Calculated properties

Compound & Space group & System & Functional & Electronic DOS in a window of about ±0.4 eV centered on the Fermi energy [states/eV per atom] \\
\hline
Hf2CN & R-3m, rhombohedral & - & DFT-PBE & 0.217 \\
HfMoCN & P3m1, trigonal & neutral N-on-C antisite defect, 36 atoms per supercell & r2SCAN+SOC & 0.365 \\
HfZr2Ti2N5 & C2/m, monoclinic & - & WC & 0.398 \\
WMoCSi & P3m1 & neutral W vacancy, 36-atom cell & DFT-PBEsol & 0.542 \\
SnSiGe2S4Se4 & Pm, monoclinic & - & optB88-vdW & 0.168 \\
W3Ge2Si4 & C2/m, monoclinic & Si-site Sb (next to 2 Ge, 3 Si and 5 W), 1/12 substitution & DFT-PBE & 0.212 \\
PtSeTe & Cm, monoclinic & Te-site Bi (site 1 of 3), 1/9 substitution & DFT-PBEsol & 0.353 \\
CaCd3 & Pm-3m, cubic & neutral Cd vacancy, 32 atoms per supercell & DFT (r2SCAN) & 0.488 \\
TaW5Mo2 & Pm, monoclinic & - & DFT (r2SCAN) & 0.417 \\
Mg3Sn & Cmmm, orthorhombic & - & revPBE & 0.407 \\
W3MoGeSi7 & Pm, monoclinic & Si-site Al (site 6 of 7), 7.14% Al doping & LAK & 0.202 \\
InGa3As2Sb2 & Pm, monoclinic & - & PBE+D3(BJ) & 0.097 \\